Simulation summary

formula; case; functional; remark; transition level above valence band of amorphous In2O3 (+2/+1) [eV]; transition level above valence band of amorphous In2O3 (+1/-1) [eV]
In-site Zn near the a-HfO2/a-In2O3 interface; d_int = 3.1 Å (in a-In2O3, from interface #1); TASK; "one site in one model; the glass itself may hold the carrier; includes a wider rearrangement of the stack; involves a charge at which the stack's own anions bond to each other; the same calculation in HSE06 missed its lab check"; 0.08; 0.84